Simulation summary

OH on (CH3)3CN/Mo(110) at a precoverage of 2.9 (CH3)3CN/nm², 1.75 nm² cell | rev-vdW-DF2 | nearest surface Mo distance from adsorbate O 2.14 Å | d_O–H of the adsorbed species 0.97 Å